Computed values

Formula & Symmetry & Theory & G [GPa] & Young's modulus [GPa] & Lateral contraction ratio ν & Volumetric mass density [g/cm^3] & Bulk modulus (K) [GPa] & Universal anisotropy \\
\hline
Ba2SrBi2 & Cmc21 & r²SCAN+rVV10 & 9.9 & 25.5 & 0.29 & 5.73 & 15.1 & 4.7 \\